With PBEsol, we obtain for the barium copper arsenide BaCu4As2 in Cmmm an energy of formation of -0.37 eV per atom.